1. bare Pt(111), surface Pt atom (bonded to 9 Pt, and to Cl of the adsorbate; level with the adsorbate-free surface's top heavy atom; one of 6 alike) beside the adsorbed product of the step SiH2Cl* → SiH2* + Cl* (earlier: SiH2Cl2 dissociates at its bond to Cl), coverage 0.94 per nm²: r2SCAN+rVV10 (remark: the program warned about the relaxation's electronic state; the product may have lower forms) d_min(Pt–Pt) 2.69 angstrom, length of the longest platinum–platinum bond 3.02 angstrom, surface–adsorbate Pt–Cl bond length 2.48 angstrom
2. gaseous PtI4, name: platinum tetraiodide: G0W0@ωB97X-D3(BJ)//ωB97X-D3(BJ) (remark: not checked against measurements) EB of occupied level 19 (numbered from the HOMO, degenerate levels grouped) 13.6 eV, EB of occupied level 20 (numbered from the HOMO, degenerate levels grouped) 21.1 eV, EB of occupied level 21 (numbered from the HOMO, degenerate levels grouped) 21.1 eV, EB of occupied level 22 (numbered from the HOMO, degenerate levels grouped) 21.8 eV
3. Ba-doped tetragonal (P42/nmc) Hf0.25Zr0.75O2 with Ba on 3.12% of cation sites and compensating vacancies on 1.56% of O sites, fully relaxed, single Zr24Hf7BaO63 SQS: r2SCAN+rVV10 (remark: this method missed its lab check) energy above the polar orthorhombic phase (Pca2_1) 30.6 meV per formula unit
4. wurtzite ZnO (P63mc), C on O's site, charge +4, C relaxed off the site, like an interstitial beside a vacancy, no free-carrier scattering, 1e20 defects/cm³: HSE06 (partly with r2SCAN force constants) + T-matrix and Boltzmann transport (remark: the same calculation in r2SCAN missed its lab check on dopants that give free carriers; the defect's scattering is probably a little low; from a small supercell, whose images affect the defect strongly; the longest shear waves are probably too slow; rough, as an atom is too loosely held to be harmonic; the force constants are rough) average rate of phonon scattering by defects at 0.5 THz from bond-stiffness changes alone 3.5 ns⁻¹, average rate of phonon scattering by defects at 1 THz from bond-stiffness changes alone 190 ns⁻¹
5. a-In-Zn-O (In:Zn = 2:1) containing an O_i defect, charge -2, as an oxide ion, with O bonded to Zn at 1.90 Å, Zn at 1.98 Å, In at 2.19 Å, In at 2.25 Å: r²SCAN (remark: a learned potential made the glass) ω_max of the defect (harmonic, host fixed) 558 cm^-1, net atomic charge of that O from Bader analysis -1.28 e
6. nickel (Ni) (Fm-3m), (132) slab, miscut from (111), without reconstruction: GGA-PBEsol (remark: not checked against measurements) surface energy 2.75 J/m2; vs expt.: Ni (Fm-3m): mean surface energy = 1.9 J/m² (solid-vapour, near melting point)
7. α-Ga2O3 (R-3c) with Si on 3.12% of the Ga sites (1.3×10²¹ cm⁻³), periodic array of neutral dopants, at the undoped r2SCAN lattice, no spin-orbit coupling: LAK on r2SCAN geometries (remark: not checked against measurements) Fermi energy measured from the bottom of the conduction band in the dopant-free host with as many added electrons and a uniform neutralizing background 1.261 eV
8. reaction Co(iPr-dad)2* → Co(CH3CH(CH3)NCHCNCH(CH3)CH3)(iPr-dad)* + H* on Si-terminated CoSi2(111) precovered with 4.0 CH3 per nm², 1.49 nm² cell, iPr-dad: 1,4-diisopropyl-1,4-diazabutadiene: r2SCAN+rVV10//rev-vdW-DF2 (remark: the same calculation in rev-vdW-DF2 missed its lab check on clean surfaces' barriers; the layer rearranges into a higher form than its reference, and a lower one may exist; any barrier to entering the layer is left out) ETS − E(gas-phase reactant) -0.24 eV